MgHfO3 (space group R3c) by hybrid DFT (HSE06) -> lattice thermal conductivity along the most conductive direction at 300 K from the Boltzmann transport equation with HSE06 13.19 W/(m·K)
ScVO3 (space group Pnma), temperature: 300 by hybrid DFT (HSE06) (remark: without scattering by spins) -> lattice thermal conductivity along the most conductive direction at 300 K from the Boltzmann transport equation with HSE06 5.11 W/(m·K), isotropic average of κl at 300 K in the absence of isotopic disorder (HSE06 Boltzmann transport calculation) 4.51 W/(m·K), a-axis lattice thermal conductivity at 300 K (BTE, HSE06) 5.11 W/(m·K), HSE06-BTE κl ∥ b at 300 K 4.12 W/(m·K), HSE06 κph(300 K) along the crystallographic c axis from the Peierls–Boltzmann equation 4.27 W/(m·K)
Sc2GeTe4 (space group C2/m), temperature: 300 by hybrid DFT (HSE06) -> lattice thermal conductivity along the most conductive direction at 300 K from the Boltzmann transport equation with HSE06 1.51 W/(m·K), isotropic average of κl at 300 K in the absence of isotopic disorder (HSE06 Boltzmann transport calculation) 1.14 W/(m·K), proportion of heat-carrying phonon scattering due to 4-phonon interactions at 300 K (Peierls-Boltzmann equation, HSE06 hybrid functional) 17.0 %, HSE06 BTE mean free path Λ50 at 50% thermal conductivity accumulation at 300 K 12.4 nm, a-axis lattice thermal conductivity at 300 K (BTE, HSE06) 0.82 W/(m·K), HSE06-BTE κl ∥ b at 300 K 1.51 W/(m·K)
Ca3AlN3 (space group P21/c) by hybrid DFT (HSE06) -> lattice thermal conductivity along the most conductive direction at 300 K from the Boltzmann transport equation with HSE06 3.42 W/(m·K)
La6WO12 (space group R-3), temperature: 300 by hybrid DFT (HSE06) -> lattice thermal conductivity along the most conductive direction at 300 K from the Boltzmann transport equation with HSE06 3.76 W/(m·K), isotropic average of κl at 300 K in the absence of isotopic disorder (HSE06 Boltzmann transport calculation) 3.15 W/(m·K), proportion of heat-carrying phonon scattering due to 4-phonon interactions at 300 K (Peierls-Boltzmann equation, HSE06 hybrid functional) 7.1 %, HSE06 BTE mean free path Λ50 at 50% thermal conductivity accumulation at 300 K 29.3 nm, a-axis lattice thermal conductivity at 300 K (BTE, HSE06) 2.84 W/(m·K), HSE06-BTE κl ∥ b at 300 K 2.84 W/(m·K)
LuBiS3 (space group R3c), temperature: 300 by hybrid DFT (HSE06) -> lattice thermal conductivity along the most conductive direction at 300 K from the Boltzmann transport equation with HSE06 2.17 W/(m·K), isotropic average of κl at 300 K in the absence of isotopic disorder (HSE06 Boltzmann transport calculation) 1.95 W/(m·K), proportion of heat-carrying phonon scattering due to 4-phonon interactions at 300 K (Peierls-Boltzmann equation, HSE06 hybrid functional) 12.3 %, HSE06 BTE mean free path Λ50 at 50% thermal conductivity accumulation at 300 K 22.0 nm, a-axis lattice thermal conductivity at 300 K (BTE, HSE06) 1.84 W/(m·K), HSE06-BTE κl ∥ b at 300 K 1.84 W/(m·K)
ordered Mg0.5Hg0.5Te (space group I-42d), temperature: 300 by hybrid DFT (HSE06) -> lattice thermal conductivity along the most conductive direction at 300 K from the Boltzmann transport equation with HSE06 1.23 W/(m·K), isotropic average of κl at 300 K in the absence of isotopic disorder (HSE06 Boltzmann transport calculation) 1.23 W/(m·K), proportion of heat-carrying phonon scattering due to 4-phonon interactions at 300 K (Peierls-Boltzmann equation, HSE06 hybrid functional) 24.0 %, HSE06 BTE mean free path Λ50 at 50% thermal conductivity accumulation at 300 K 93.0 nm, a-axis lattice thermal conductivity at 300 K (BTE, HSE06) 1.23 W/(m·K), HSE06-BTE κl ∥ b at 300 K 1.23 W/(m·K)
Ga2AlP3 (space group I-4m2) by hybrid DFT (HSE06) -> lattice thermal conductivity along the most conductive direction at 300 K from the Boltzmann transport equation with HSE06 55.72 W/(m·K)
YAlGeO5 (space group Pbam), temperature: 300 by hybrid DFT (HSE06) -> lattice thermal conductivity along the most conductive direction at 300 K from the Boltzmann transport equation with HSE06 11.33 W/(m·K), isotropic average of κl at 300 K in the absence of isotopic disorder (HSE06 Boltzmann transport calculation) 10.17 W/(m·K), proportion of heat-carrying phonon scattering due to 4-phonon interactions at 300 K (Peierls-Boltzmann equation, HSE06 hybrid functional) 3.0 %, HSE06 BTE mean free path Λ50 at 50% thermal conductivity accumulation at 300 K 59.2 nm, a-axis lattice thermal conductivity at 300 K (BTE, HSE06) 8.38 W/(m·K), HSE06-BTE κl ∥ b at 300 K 10.48 W/(m·K)
CuIn2AsTe2 (space group I-4m2), temperature: 300 by hybrid DFT (HSE06) -> lattice thermal conductivity along the most conductive direction at 300 K from the Boltzmann transport equation with HSE06 9.10 W/(m·K), isotropic average of κl at 300 K in the absence of isotopic disorder (HSE06 Boltzmann transport calculation) 8.13 W/(m·K), proportion of heat-carrying phonon scattering due to 4-phonon interactions at 300 K (Peierls-Boltzmann equation, HSE06 hybrid functional) 16.2 %, HSE06 BTE mean free path Λ50 at 50% thermal conductivity accumulation at 300 K 104.6 nm, a-axis lattice thermal conductivity at 300 K (BTE, HSE06) 9.10 W/(m·K), HSE06-BTE κl ∥ b at 300 K 9.10 W/(m·K)
Mg2ZnS3 (space group Cc), temperature: 300 by hybrid DFT (HSE06) -> lattice thermal conductivity along the most conductive direction at 300 K from the Boltzmann transport equation with HSE06 13.94 W/(m·K), isotropic average of κl at 300 K in the absence of isotopic disorder (HSE06 Boltzmann transport calculation) 13.29 W/(m·K), proportion of heat-carrying phonon scattering due to 4-phonon interactions at 300 K (Peierls-Boltzmann equation, HSE06 hybrid functional) 8.0 %, HSE06 BTE mean free path Λ50 at 50% thermal conductivity accumulation at 300 K 110.0 nm, a-axis lattice thermal conductivity at 300 K (BTE, HSE06) 13.44 W/(m·K), HSE06-BTE κl ∥ b at 300 K 11.61 W/(m·K)
α-Zn3(PO4)2, temperature: 300 by hybrid DFT (HSE06) -> lattice thermal conductivity along the most conductive direction at 300 K from the Boltzmann transport equation with HSE06 3.80 W/(m·K), isotropic average of κl at 300 K in the absence of isotopic disorder (HSE06 Boltzmann transport calculation) 3.38 W/(m·K), proportion of heat-carrying phonon scattering due to 4-phonon interactions at 300 K (Peierls-Boltzmann equation, HSE06 hybrid functional) 26.5 %, HSE06 BTE mean free path Λ50 at 50% thermal conductivity accumulation at 300 K 42.3 nm, a-axis lattice thermal conductivity at 300 K (BTE, HSE06) 3.74 W/(m·K), HSE06-BTE κl ∥ b at 300 K 3.70 W/(m·K)